[PET-OMAD-S (machine-learned potential)] Ti2WSi2 in P4/mbm: C44 = 127.7 GPa, isotropic Poisson ratio (VRH) = 0.234, longitudinal wave velocity of the polycrystalline aggregate = 6.579 km/s, transverse acoustic velocity v_T in polycrystalline form = 3.876 km/s, Θ_D (elastic) = 525.8 K
[PBEsol] La2Ni3IrSn4 in C222, Pb substituting for Sn (site 2 of 3), 1 in 12: cell parameter a = 6.291 Å, cell length b = 6.298 Å, c-axis lattice parameter = 10.25 Å, average nearest-neighbor distance at the 4-coordinate dopant site = 2.611 Å, atomic volume change ΔΩ/Ω_0 = 0.625 %
[r2SCAN+D3(BJ)] Al₂Se₃ (aluminium selenide) in P3m1, two-dimensional structure, number of layers: 1 (remark: doubtful): IP = 6.85 eV
[r2SCAN] Co2 Ni4 Pt1 in Imm2, (010) facet, 3.5 Å thick film: magnetization M = 1.10 μB/atom
[HSE06+D3(BJ)] Mo2 Nb1 Se6 in Cm, two-dimensional structure, 2-layer stack: theoretical band gap = 0.00 eV
[r2SCAN] V4FeGe3 in I4/mcm: magnetization M = 0.36 μB/atom
[SG4] Ge2 Ni1 Sr1 in Cmmm, (100) facet, 10.3 Å thick film: E_vac − E_F = 3.46 eV
[HSE03] La3 N3 Ni2 P2 in I4/mmm: density of states within about 0.4 eV of the Fermi energy = 0.238 states/eV per atom
[HISS] Cd8S5SeTe2 in Pmm2: theoretical width of the largest electronic gap close to E_F = 1.736 eV, theoretical electronic gap between occupied and empty levels = 1.736 eV
[r2SCAN+D3(BJ)-ATM] Ba3 S4 Sn1 in Pmm2, neutral missing S atom (next to 5 Ba and 1 Sn), 32-site supercell: theoretical width of the largest electronic gap close to E_F = 0.984 eV, theoretical electronic gap between occupied and empty levels = 0.000 eV
[PET-OMat-S (machine-learned potential)] Co1 Ge8 Pd2 in P1̄: cell volume per atom = 18.3 A^3/atom
[r2SCAN] Zr2Ti2VN5 in I4mm, (110) surface, 8.7 Å film: density of states within about 0.2 eV of the Fermi energy = 0.380 states/eV per atom
[r2SCAN] F6 Ru1 Tl1 in R3̄m, (112̄0) facet, 7.7 Å thick film: electron affinity (EA) = 6.64 eV
[PBEsol] Pt3Si in Pnma, (100) surface, 5.5 Å film: density of states within about 0.2 eV of the Fermi energy = 0.672 states/eV per atom
[PBEsol] Al1 Fe1 Mn7 Ta3 in P3m1, neutral missing Ta atom (next to 3 Al, 3 Fe, 9 Mn and 1 Ta), 36-site supercell: density of states within about 0.4 eV of the Fermi energy = 1.203 states/eV per atom, spin polarization near the Fermi level = 1.16 %, total spin magnetic moment of the cell = 3.424 μB, largest single-site spin moment (m_max) = 0.701 μB
[PBEsol] Ga2 Mg3 Rh1 in Immm (remark: without LO-TO splitting): maximum zone-center phonon frequency (no LO-TO splitting) = 300 cm^-1
[BEEF-vdW] ordered SnAs₀.₈P₀.₂ in I4/mmm (remark: doubtful: it includes the strain energy of another functional's geometry): formation enthalpy = 0.01 eV per atom
[HISS] Zr3CAs in Cmcm, (110) surface, 10.0 Å film: theoretical band gap = 0.00 eV
[HSE06] As4 Nb5 Pd4 in I4/m, (110) facet, 14.8 Å thick film: density of states within about 0.2 eV of the Fermi energy = 0.342 states/eV per atom
[r2SCAN] As1 Sc2 Se1 in P4/mmm: cell parameter a = 3.864 Å, c-axis lattice parameter = 5.458 Å
[PET-OMat-S (machine-learned potential)] ordered In₀.₁₂₅Al₀.₈₇₅As in Pmm2, Zn at the In position, 1 in every 4 substituted: substitution energy E_sub = 0.09 eV
[r2SCAN] Pt8 Ta1 in I4/mmm, (110) facet, 17.7 Å thick film: avg. NN distance r_NN = 2.719 Å, separation of the film's two opposite outermost atomic planes = 15.76 Å, smallest interatomic separation = 2.663 Å
[HSE06] Y2ScN3 in Cmc21, neutral Y vacancy, 36-atom cell: theoretical width of the largest electronic gap close to E_F = 2.070 eV, theoretical electronic gap between occupied and empty levels = 0.000 eV
[r2SCAN] CaWO4 in C2/c, Lu substituting for Ca, 1 in 4: total spin magnetic moment of the cell = 0.998 μB
[PBEsol] ZrGeO4 in I41/a: theoretical band gap = 3.91 eV
[HSE06] Cu4 Ga1 La1 in F4̄3m, Ni at the Cu position, 1 in every 16 substituted: theoretical width of the largest electronic gap close to E_F = 0.265 eV, theoretical electronic gap between occupied and empty levels = 0.000 eV
[PBEsol] Au3 Ba1 Ga2 in P6/mmm, neutral H in an interstitial position, 36-atom supercell, referenced to the pure elements: ΔE_f = 0.23 eV
[MACE-MPA-0 (machine-learned potential)] Mn3 Ni1 Sn8 in P422 (remark: not the ground state; doubtful: the cell and its end members may not have kept one structure): mixing enthalpy with respect to I4/mcm NiSn₂ and I4/mcm MnSn₂ = 16.25 meV per atom
[PBEsol] LaIrGeN, (100) film, about 10 Å thick (on the ordered crystal's own axes), with Pd for the outermost Ir: density of states within about 0.2 eV of the Fermi energy = 0.398 states/eV per atom
[r2SCAN+D3(BJ)] ZrSe₂ (zirconium diselenide) in R3̄m, two-dimensional structure, 3-layer stack (remark: doubtful): m_e* = 0.39 mₑ
[r2SCAN] PdAu7Ag4 in P-1, neutral Au vacancy (site 3 of 4), 24-atom cell: density of states within about 0.4 eV of the Fermi energy = 0.278 states/eV per atom
[vdW-DF2] N1 Sn1 Zr3 in Cmcm (remark: doubtful: it includes the strain energy of another functional's geometry): formation enthalpy = -0.85 eV per atom